Computed values

Compound & Symmetry & Case & Functional & Remark & Result \\
\hline
ZrO2:La (Pca2₁, 6.25% cation-site substitution, 1.56% of O sites vacant for charge balance) & - & clamped to the polar phase's (111) plane at -2% biaxial strain, in its own lowest orientation, one quasi-random Zr30La2O63 cell & r²SCAN+rVV10 & not checked against measurements & calculated band gap (counting any defect levels) 3.99 eV \\
corundum (alumina) & - & complex of a Ge-for-Al substitution and a Ge-for-Al substitution, charge +1, spin 1/2, about C3 symmetry, nucleus: Al with 6 O at 1.83 to 2.01 Å, 3.7 Å from the atom with the most spin, mean of 3 alike & r²SCAN on HSE06 geometries & this charge is never the stable one & aluminum-27 nuclear quadrupole coupling eQV_zz/h 2.56 MHz; net spin within the atom's Voronoi cell 0.002 electrons \\
Al(N(CH3)2)2(hfac) adsorbed on Al/Cu-terminated η2-CuAl(001) (axes b < c < a) & - & hfac: hexafluoroacetylacetonate & detailed balance with unit sticking on RPBE//rev-vdW-DF2 & the same calculation in rev-vdW-DF2 missed its lab check on binding energies & log10(k_des/s⁻¹) at 200 °C 9.7; log10(k_des/s⁻¹) at 300 °C 11.7; log10(k_des/s⁻¹) at 400 °C 13.1 \\
single Si atom on freestanding graphene with one C monovacancy & - & - & RPBE-D3(0) on r²SCAN+rVV10 geometries & r2SCAN+rVV10 missed the one such barrier measured; partly strain, at r2SCAN+rVV10's lattice constant & ETS for crossing the sheet vs an adatom on the pristine sheet -6.26 eV \\
gas-phase dissociative electron attachment e⁻ + Pd(OH)(hfac) → Pd(OH)⁻ + hfac & - & hfac: hexafluoroacetylacetonato & ωB97M-V//ωB97X-D3(BJ) & not checked against measurements & thermochemical threshold Eth(0 K) 1.66 eV \\
amorphous oxide with a metal composition of In:Ga:Zn = 1:2:1 & - & O atom (bonded to 2 Ga and 1 Zn at 1.88 to 2.03 Å), defect-free, quenched sample 5 & r²SCAN with semicore states & such values missed their lab check; a learned potential made the glass & ¹⁷O quadrupole coupling constant (C_Q) 3.89 MHz \\
titanium disilicide (TiSi2) & Fddd & freestanding 3.1-nm-thick (111)-oriented thin film, with a the shortest axis and c the longest, 50 atomic layers, both faces Si-terminated and cut 0.28 Å above the next Si layer, 300 K, current along [1-10] & r2SCAN & not checked against measurements; partly reconstructed from the ideal cut & ballistic conductance per unit width for a Fermi level shift of -0.2 eV 20.9 G₀/nm; ballistic conductance per unit width for a Fermi level shift of -0.1 eV 20.0 G₀/nm; ballistic conductance per unit width for a Fermi level shift of +0.1 eV 16.5 G₀/nm; ballistic conductance per unit width for a Fermi level shift of +0.2 eV 14.2 G₀/nm \\
F-terminated Si(100)-(2×1) (one F per dimer atom) & - & N atom (bonded to 2 C and Zr, and to Si of the surface) of intact adsorbed ZrCp(NMe2)3, coverage 0.85 per nm² & r²SCAN ΔSCF on r²SCAN+rVV10 geometries & its lab check passed, but had no case like this; at best metastable, as a reacted form is lower & N 1s core-level binding energy (CLBE, from the surface's pre-adsorption vacuum level, aligned to one measured peak) 404.88 eV \\
zirconium silicate (ZrSiO4) & I41/amd & Y-for-Zr substitution, charge 0, spin 1/2, about C1 symmetry, nucleus: Y with 8 O at 2.22 to 2.39 Å, part of the defect, 4.83 Å from the atom with the most spin & HSE06 & the defect's images may have set the spin's place; the isotropic part lacks core polarization & isotropic part of the ⁸⁹Y hyperfine tensor -1.77 MHz; anisotropic ⁸⁹Y hyperfine parameter b (A∥ = a + 2b) -0.70 MHz \\
amorphous oxide with a metal composition of In:Ga:Zn = 1:1:4 & - & O atom (bonded to 2 In and 2 Zn; 3.75 Å from the defect) at an O vacancy (charge 0; the missing O was bonded to 4 Zn; nearest metals Zn at 1.6 Å, Zn at 1.9 Å, Zn at 1.9 Å, Zn at 3.0 Å and In at 3.6 Å) & HSE06 on r²SCAN geometries & such values missed their lab check; a learned potential made the glass & ¹⁷O quadrupole coupling constant (C_Q) -4.02 MHz \\
a 3-atom Al cluster on monolayer MoTe2 & - & unreacted with the surface & rev-vdW-DF2 & the same calculation in r2SCAN+rVV10 missed its lab check; the heaped form may be barely stable, or a saddle & flat-lying to heaped or upright conversion energy 0.34 eV \\
a regular Al-O bond near the interface of amorphous Al2O3 on SnO(001) & - & 1.5 Å into the amorphous Al2O3 from interface 1, total charge 0, reaction: Al-O + H2 → Al-H + H-O & HSE06+D3(BJ) & one path at one site in one model; not checked against measurements & initial-state energy relative to the isolated neutral site and gas-phase H2 0.23 eV; saddle-point energy relative to the neutral site and H2 at infinite separation 0.62 eV; formation energy of the final state from the neutral site and gas-phase H2 0.00 eV \\
amorphous Ga2O3 & - & O atom (bonded to 3 Ga at 1.84 to 1.88 Å), defect-free, quenched sample 7 & LAK on r²SCAN geometries & such values missed their lab check; a learned potential made the glass & ¹⁷O quadrupole coupling constant (C_Q) 5.36 MHz \\
acetic acid adsorbed on AlN(10-10), with one OH on each top Al and one H on each top N & - & coverage 1.08 per nm², intact & r²SCAN+rVV10 & the surface is metastable, as it has a lower form & surface preparation energy (distortion to the adsorption geometry) 0.40 eV; adsorbate distortion energy 0.13 eV; adsorbate-surface interaction energy E_int at the adsorbed geometry -1.43 eV; nonlocal vdW term of the adsorption energy -0.23 eV \\
reaction NiCp(NO)* → Ni(cyclo[CCHCHCHCH])(NO)* + H* on Al/Ni-terminated NiAl(110) precovered with 3.0 (Cp) per nm² & - & 1.64 nm² cell & optB88-vdW//rev-vdW-DF2 & the same calculation in rev-vdW-DF2 missed its lab check on clean surfaces' barriers; the clean surface's cell may differ in width & ΔΔE_TS (covered − clean, each vs. gas phase) 0.55 eV \\
ditantalum silicide (Ta2Si) & I4/mcm & freestanding 0.39-nm-thick (101)-oriented thin film, 6 atomic layers, both faces Ta-terminated and cut 0.34 Å above the next Si layer & PBEsol on rescaled r²SCAN geometries & - & Fermi-level DOS per atom 0.975 states/(eV atom) \\
reaction H2O* → OH* + H* on Ru(0001) precovered with 1.3 hfac per nm² & - & 1.59 nm² cell, hfac: hexafluoroacetylacetonate & harmonic transition-state theory on optB88-vdW//rev-vdW-DF2 & the same calculation in rev-vdW-DF2 missed its lab check on clean surfaces' barriers; the barrier may be too high, as the path starts above the reactants' lowest state & log10 kf(200 °C) in s⁻¹ 0.9; log10 kf(300 °C) in s⁻¹ 3.2; log10 kf(400 °C) in s⁻¹ 4.8; log10 of the reverse reaction rate per site in s⁻¹ at unit coverages and 300 °C 1.2 \\
hafnon (hafnium silicate) & - & complex of a La-for-Hf substitution and a P-for-Si substitution, charge +1, spin 1/2, about C2v symmetry, nucleus: Hf with 8 O at 2.08 to 2.34 Å, 2.15 Å from the atom with the most spin, mean of 2 alike & HSE06 & - & net spin within the atom's Voronoi cell -0.010 electrons; local s-channel spin population (PAW-sphere projection) -0.001 electrons; p-orbital spin population in the atom's PAW sphere 0.001 electrons; d-projected spin magnetization within the atom's PAW sphere -0.012 electrons \\
elementary step COH* → OH* + C* on HfN(100) with mixed Hf/N termination & - & - & harmonic transition-state theory on r²SCAN+rVV10//rev-vdW-DF2 & the same calculation in rev-vdW-DF2 missed its lab check on barriers & log10 kf(200 °C) in s⁻¹ 12.5; log10 kf(300 °C) in s⁻¹ 12.6; log10 kf(400 °C) in s⁻¹ 12.6; log10 of the reverse reaction rate per site in s⁻¹ at unit coverages and 300 °C -6.9 \\
Hf0.5Zr0.5O2 (polar orthorhombic, No. 29) doped with Ba and Ta on 6.25% and 12.5% of the cation sites respectively & - & stress-free, one quasi-random Hf13Zr13Ta4Ba2O64 cell, uniform polarization reversal with the polar and spacer layers swapping roles & r2SCAN & not checked against measurements; another path to the same state is lower & polarization reversal barrier 34.0 meV per formula unit \\
diamond-cubic germanium & - & Ga-vacancy complex, at the measured lattice, charge -2, spin 1/2, about Cs symmetry, nucleus: Ge with 4 Ge at 2.45 Å, 4.29 Å from the atom with the most spin, mean of 2 alike & PBEsol on HSE06 geometries & probably depends on the cell's size; sensitive to the k-mesh & net spin within the atom's Voronoi cell 0.016 electrons \\
SiO2 on biaxially strained Si0.5Ge0.5(001) (in-plane lattice constant of Si) & - & Si dangling bond (backed by two Si and one Ge, a centre of the Pb family) near the interface, 0.9 Å into the Si0.5Ge0.5 from interface 1, total charge 0, reaction: Si• + HF → Si-F + H & LC-ωPBE & one path at one site in one model; the released atom ends up bonded, not free; an end point may not be fully relaxed; the path dips below its end; not checked against measurements & reaction energy, ΔE -0.01 eV \\
amorphous oxide with a metal composition of In:Ga:Zn = 1:4:1 & - & O atom (neighbours Ga at 1.82 Å (which has 4 O), Ga at 1.85 Å (4 O), Ga at 1.97 Å (6 O)), defect-free, quenched sample 8, 1 eV broadening, energy scale calibrated to ZnO's measured peak & LAK with a full core hole on r²SCAN geometries & not checked against measurements; a learned potential made the glass & O K-edge XANES peak height (absolute cross section, peak 1 of 3) 1.20 Mb; absolute height of the 2nd of 3 peaks in the oxygen K-edge absorption spectrum 0.91 Mb; absolute height of the 3rd of 3 oxygen K-edge absorption peaks 0.80 Mb \\
amorphous Nb2O5 network & - & one triplet O2 molecule, at one cell's lowest site, centred 2.68 Å from the nearest atom of the undisturbed glass, closest contact O to O 2.68 Å, at rest & r²SCAN+rVV10 & a learned potential made the glass; the search can miss sites where the gas takes an electron or reacts & Bader charge q_mol of the molecule -0.04 e; molecular spin moment ratio μ_mol/μ_free 0.98; bond length of the molecule 1.225 Å; largest single-atom displacement of the glass network 0.16 Å; strain energy stored in the glass 0.05 eV \\